Computed values

Ca2Si3O8 (space group #12), biaxially strained by +0.5% in the (001) plane by r²SCAN → strong-absorption edge at α = 10 × 10⁴ cm⁻¹ 6.778 eV, reflectance at 589 nm 7.700 %, index of refraction at 589 nm 1.768, absorption index k at 589 nm 0.000, index of refraction at 193 nm 2.053, absorption index k at 193 nm 0.099
8H-SiC, [11-20], [1-100] shear strain component = +1.8% by TM → strong-absorption edge at α = 10 × 10⁴ cm⁻¹ 4.501 eV, reflectance at 589 nm 22.55 %, index of refraction at 589 nm 2.808, absorption index k at 589 nm 0.000, index of refraction at 193 nm 3.777, absorption index k at 193 nm 1.886; vs observed: unstrained SiC (α, wurtzite, P63mc): refractive index = 2.65 (300 K)
CaAg2S2 (space group #164), pressure: 10 GPa by LDA → strong-absorption edge at α = 10 × 10⁴ cm⁻¹ 2.747 eV, reflectance at 589 nm 26.62 %, index of refraction at 589 nm 3.095, absorption index k at 589 nm 0.320, index of refraction at 193 nm 2.035, absorption index k at 193 nm 1.711
MgZnBiSbN4 (space group #7), biaxially strained by +1% in the (001) plane by r²SCAN → strong-absorption edge at α = 10 × 10⁴ cm⁻¹ 1.946 eV, reflectance at 589 nm 38.83 %, index of refraction at 589 nm 3.858, absorption index k at 589 nm 1.276, index of refraction at 193 nm 2.115, absorption index k at 193 nm 1.413